Sc-Pd-Cu compound ScPd2Cu (space group P4/mmm), silver atom occupying a copper lattice site, 1 in every 8 substituted by r²SCAN → a 4.037 Å, unit-cell parameter c 3.710 Å, average distance from the dopant site to its 12 nearest neighbors 2.822 Å, volume change per atom 1.126 %
kieserite-type H2CoSO5, nitrogen atom occupying an oxygen lattice site (next to 1 H and 1 S), x_N = 5% by r²SCAN → a 6.854 Å, cell length b 7.687 Å, unit-cell parameter c 7.388 Å, average distance from the dopant site to its 2 nearest neighbors 1.298 Å, volume change per atom -0.451 %
Sr3Cu2Zn2Sb4 (space group P-3m1), Mg substituting for Cu, 1 in 8 by r²SCAN → a 4.554 Å, unit-cell parameter c 16.47 Å, average distance from the dopant site to its 3 nearest neighbors 2.723 Å, volume change per atom 1.097 %
moncheite (platinum ditelluride), aluminum atom occupying a platinum lattice site, 1 in every 9 substituted by r²SCAN → a 4.022 Å, unit-cell parameter c 5.783 Å, average distance from the dopant site to its 6 nearest neighbors 2.748 Å, volume change per atom 3.289 %
wurtzite GaP (space group P63mc), Zn substituting for Ga, 1 in 18 by r²SCAN → a 3.832 Å, unit-cell parameter c 6.346 Å, average distance from the dopant site to its 4 nearest neighbors 2.349 Å, volume change per atom -0.314 %
Y-Nb-Al compound YNb2Al4 (space group I4/mmm) by r²SCAN → a 6.891 Å, unit-cell parameter c 5.463 Å
γ2-Mn5Al8 (space group R3m), indium atom occupying an aluminum lattice site (next to 8 Al and 3 Mn), 1 in every 16 substituted by r²SCAN → a 12.90 Å, unit-cell parameter c 7.921 Å, average distance from the dopant site to its 11 nearest neighbors 2.840 Å, volume change per atom 2.538 %
FePd6Hg (space group P4/mmm) by r²SCAN → a 3.954 Å, unit-cell parameter c 7.851 Å, density 12.11 g/cc, mean NN distance 2.723 Å, average distance from Hg to its 12 nearest neighbors 2.850 Å